When an O vacancy with 2 F atoms added near the interface between SiO2 and the polar faces of Al0.25Ga0.75N (a-SiO2, 1.0 Å from interface 1 on metal-polar Al0.25Ga0.75N(0001)) is calculated with HSE (remark: one site in one model; not checked against measurements), the binding energy (positive if bound) relative to 2 separate atoms of interstitial F 4.1 Å into the amorphous SiO2 (Fermi level at the CBM of Al0.25Ga0.75N) is 2.03 eV.